DFT results

DFT-LDA gives BaSr3Co2Pd2N2 (Fmmm) (remark: doubtful: it includes the strain energy of another functional's geometry) a mixing enthalpy with respect to P4/mmm Sr₂CoPdN and P4/mmm Ba₂CoPdN of 9.156 meV atom⁻¹.